Computed values

Compound & Symmetry & Theory & DOS near E$_F$ (about ±0.2 eV) [states/eV per atom] \\
\hline
In2PN & R3m & r2SCAN meta-GGA & 0.092 \\